First-principles data

InAlN2 (Cm)
functional: r²SCAN+rVV10
remark: doubtful: it includes the strain energy of another functional's geometry
energy of mixing from InN and AlN in the P63mc structure: 85.02 meV/atom